Computed values

PET-OMAD-S (machine-learned potential) predicts that BiSnZnSb (space group No. 9) has a bulk modulus of 41 GPa.
r2SCAN+D3(BJ)-ATM predicts that the (10-10) Cu2Mg surface (space group No. 194) (slab thickness = 8.5 Å) has a density of states within about 0.2 eV of the Fermi level of 0.382 states/eV per atom.
PBEsol predicts that Cd2MgS2Te (space group No. 156) has a shear modulus (Hill average) of 15.47 GPa, a Young's modulus (Hill average) of 42.08 GPa, an elastic constant C11 of 76.98 GPa, an elastic constant C12 of 38.81 GPa, an elastic constant C13 of 34.26 GPa and an elastic constant C33 of 81.53 GPa.
HISS gives TbSeO3Cl (space group No. 62) a computed band gap of 6.64 eV.
HISS predicts that the (100) surface of MgTl2SiTe4 (space group I-42m) (8.3 Å film) has a computed band gap of 1.59 eV.
r2SCAN gives the (001) Ni5Co surface (space group No. 10) (slab thickness = 18.0 Å) (remark: doubtful: it includes the strain energy of another functional's geometry) a surface energy of 2.05 J/m².
HSE06 predicts that a neutral Mo-on-Ta antisite in TiTaMo2 (space group P4/mmm) (32-atom cell) has a density of states within about 0.4 eV of the Fermi level of 1.019 states/eV per atom.
optB88-vdW gives Cs2WClBr5 (space group I4mm) a density of states within about 0.4 eV of the Fermi level of 0.852 states/eV per atom.
PBEsol gives Sc3Y5As8 (space group No. 166) a shear modulus (Hill average) of 53.43 GPa, a Young's modulus (Hill average) of 132.8 GPa, an elastic constant C11 of 153.3 GPa, an elastic constant C12 of 44.14 GPa, an elastic constant C13 of 60.41 GPa and an elastic constant C33 of 136.3 GPa.
LC-ωPBE predicts that a neutral H interstitial defect in TlGeVCl6 (space group No. 149) (supercell of 27 atoms) has a computed gap between filled and empty levels of 5.768 eV, a net spin moment of the cell of 7 μB and a largest spin moment on one atom of 2.565 μB.
SOGGA predicts that Zn3PdRh2 (space group No. 123) (remark: doubtful: it includes the strain energy of another functional's geometry) has a formation energy of -0.45 eV per atom.
SCAN+rVV10 gives a neutral Te vacancy (site 4 of 4) in Mo2TaSe2Te4 (space group No. 156) (supercell of 36 atoms) (remark: doubtful: the cells may differ in a second way, such as a distortion that only some of them made, so their differences needn't come from the stated change) a density of states within about 0.4 eV of the Fermi level of 0.412 states/eV per atom.
HSE06 gives the (11-20) CuAuZr surface (space group No. 187) (slab thickness = 6.7 Å) a computed band gap of 0.00 eV.
HSE06 predicts that barium trisulfide (BaS3) (space group No. 41) has a formation energy of -1.19 eV per atom.
LDA predicts that the (101) B11 AgTi surface (space group No. 129) (slab thickness = 5.4 Å) has a surface energy of 2.13 J/m².
MACE-MPA-0 (machine-learned potential) predicts that substitutional Cl on the Se site (site 2 of 4) in Zn7S3Se4 (space group No. 160) (substituted fraction x = 1/12) has a substitution energy of 0.08 eV.
HSE06 predicts that the (010) Al2Ga3PAs4 surface (space group No. 8) (slab thickness = 6.0 Å) has a computed smallest direct gap of 1.161 eV.
rVV10 predicts that substitutional As on the Sb site in Sb2STe2 (space group No. 166) (substituted fraction x = 1/14) has a computed gap between filled and empty levels of 0.082 eV.
r2SCAN gives the (110) Al3AuRu2 surface (space group No. 123) (slab thickness = 8.7 Å) a surface energy of 1.85 J/m².
r2SCANh gives a neutral Se vacancy in GaZn2LiSe4 (space group No. 121) (supercell of 40 atoms) a computed widest gap near the Fermi level of 2.907 eV and a computed gap between filled and empty levels of 2.907 eV.
r2SCAN+rVV10 predicts that MgNi6Ge6 (space group P6/mmm) has a formation energy of -0.24 eV per atom.
HISS gives the (010) Bi4Sc2Ba3 surface (space group No. 12) (slab thickness = 9.9 Å) a computed band gap of 0.69 eV.
PBEsol+DMFT predicts that NiK2Cl4 (space group No. 139) has a computed band gap of 4.48 eV.
PET-OMat-S (machine-learned potential) predicts that the (110) surface of CaYPt2 (space group P4/mmm) (9.8 Å film) has a surface energy of 0.85 J/m².